[DFT-LDA] PtNi3Al4 (110) [P4/mmm], film thickness 6.1 Å: DOS near EF (about ±0.2 eV) = 0.466 states/eV per atom
[DFT (PBE)] TiSi2-type titanium digermanide (010), film thickness 10.8 Å: DOS near EF (about ±0.2 eV) = 0.529 states/eV per atom
[DFT (PBEsol)] HfTa2C3 [P-3m1]: DOS near EF (about ±0.2 eV) = 0.272 states/eV per atom
[DFT-LDA] MnO2, (100) film, about 9 Å thick, with Se for the outermost O (remark: doubtful): DOS near EF (about ±0.2 eV) = 0.543 states/eV per atom
[DFT (PBE)] HfSTe [P63mc] (remark: doubtful): DOS near EF (about ±0.2 eV) = 0.282 states/eV per atom
[DFT (PBE)] Ni3In2Sb2 [Cm]: DOS near EF (about ±0.2 eV) = 0.463 states/eV per atom
[DFT (PBEsol)] molybdenum diphosphide (100) [C2/m], film thickness 7.4 Å: DOS near EF (about ±0.2 eV) = 0.432 states/eV per atom
[DFT (PBEsol)] YPtGa3 (100) [I-4m2], film thickness 4.1 Å: DOS near EF (about ±0.2 eV) = 0.720 states/eV per atom
[r²SCAN+rVV10] CoPtSi4 (11-20) [R-3m], film thickness 3.9 Å: DOS near EF (about ±0.2 eV) = 0.427 states/eV per atom
[DFT (PBE)] C11b tungsten disilicide (110), film thickness 11.3 Å: DOS near EF (about ±0.2 eV) = 0.459 states/eV per atom
[DFT (PBE)] MoGeSi (100) [I4mm], film thickness 4.9 Å: DOS near EF (about ±0.2 eV) = 0.558 states/eV per atom
[DFT (PBEsol)] NiPt (11-20) [P-6m2], film thickness 6.7 Å: DOS near EF (about ±0.2 eV) = 1.629 states/eV per atom, spin polarization around the Fermi energy = -47.96 %, maximum atom-resolved spin moment = 0.830 Bohr magnetons